* orthorhombic Sn₄Ge₃Si₅ (space group Pmm2, orthorhombic): BEEF-vdW density of states within about 0.4 eV of the Fermi energy 0.097 states/eV per atom
* tetragonal GaZn₃Ag₁₂ (space group P4/mmm, tetragonal), neutral Zn vacancy defect (Vac_Zn) (site 2 of 2), 32 atoms/cell: hybrid DFT (HSE06) density of states within about 0.4 eV of the Fermi energy 0.230 states/eV per atom
* NbW4S10 (space group Cm): rev-vdW-DF2 density of states within about 0.4 eV of the Fermi energy 0.241 states/eV per atom
* tetragonal Pd₅MnAs (space group P4/mmm, tetragonal): DFT-PBEsol density of states within about 0.4 eV of the Fermi energy 0.341 states/eV per atom, degree of spin polarisation around EF 36.99 %, maximum site-projected spin moment 4.019 μ_B